Calculations on BeCd2Te3 (Cmc21) with hybrid DFT (HSE06) yield a mean atomic volume of 30.3 Å^3/atom.
With PBEsol+D3(BJ), we obtain for a (0001) slab of Bi$_2$S$_3$ (bismuth trisulfide) (R$\bar{3}$c) (12.4 Å thick layer) an electron affinity of 3.59 eV.
With PET-OMAD-S (machine-learned potential), we obtain for SnAgCuS$_2$Se (P2$_1$) a G$_{Hill}$ of 17.06 GPa, a polycrystalline Young's modulus (Hill) of 46.87 GPa, an ω$_{max}$(Γ) of the simulation cell of 341.0 1/cm, an energy relative to the composition-weighted average of Ag$_2$SnS$_2$Se and Cu$_2$SnS$_2$Se in their Cmc21 forms of 0.664 meV/atom, a ν$_H$ of 0.374 and a polycrystalline longitudinal sound velocity of 3.981 km/s.
Calculations on a neutral O vacancy (site 2 of 2) in SrCo4O8 (R-3m) (26-atom cell, from the pure elements) with DFT (r2SCAN) yield a formation enthalpy of 3.25 eV.